Task: estimate the r2SCAN ΔSCF result for a calcium–vacancy defect pair (Ca_Hf–V_O) in m-hafnium(IV) oxide (charge -2, on the O site with 3 Hf at 2.04 to 2.14 Å, atom: Ca with 6 O at 2.20 to 2.46 Å, part of the defect) (remark: such values missed their lab check, which had only other elements).
Answer: Ca 2p binding energy minus that of calcium substituting for hafnium in charge state -2 -0.27 eV, initial-state component of the Ca 2p XPS chemical shift, referenced to calcium substituting for hafnium in the -2 charge state 0.31 eV and final-state contribution to the Ca 2p core-level shift relative to Ca on the Hf site in charge state -2 -0.58 eV

Q: What does HSE06 ΔSCF on r2SCAN geometries give for Ca on Ga's site next to S on N's site in wurtzite GaN [P63mc] (charge 0, atom: Ca with 4 N at 2.19 to 2.56 Å and 1 S at 2.53 Å, part of the defect) (remark: such values missed their lab check, which had only other elements)?
A: The Ca 2p binding energy minus that of calcium substituting for gallium in charge state -1 is 0.30 eV.

Q: What does PBEsol ΔSCF on r2SCAN geometries give for a sodium–hydrogen defect pair (Na_Ca–H_i) in calcium difluoride [Fm-3m] (charge 0, atom: Ca with 8 F at 2.24 to 2.48 Å and 1 H at 2.31 Å, 2.3 Å from the defect) (remark: such values missed their lab check, which had only other elements)?
A: The Ca 2p XPS chemical shift relative to the defect-free host is 0.20 eV.

Q: What does PBEsol ΔSCF on r2SCAN geometries give for a calcium–lanthanum defect pair (Ca_Al–La_Al) in alpha-aluminum(III) oxide [R-3c] (charge -1, atom: Ca with 6 O at 2.05 to 2.35 Å, part of the defect) (remark: such values missed their lab check, which had only other elements)?
A: The Ca 2p binding energy minus that of calcium substituting for aluminum in charge state -1 is 0.14 eV.

Q: What does r2SCAN ΔSCF give for a calcium–germanium defect pair (Ca_Ga–Ge_Ga) in monoclinic gallium sesquioxide (charge 0, on the Ga site with 6 O at 1.94 to 2.07 Å and the Ga site with 4 O at 1.84 to 1.87 Å, atom: Ca with 6 O at 2.20 to 2.31 Å, part of the defect) (remark: such values missed their lab check, which had only other elements)?
A: The Ca 2p binding energy minus that of calcium substituting for gallium in charge state -1 is 0.48 eV, the initial-state component of the Ca 2p XPS chemical shift, referenced to calcium substituting for gallium in the -1 charge state is 0.47 eV and the final-state contribution to the Ca 2p core-level shift relative to Ca on the Ga site in charge state -1 is 0.01 eV.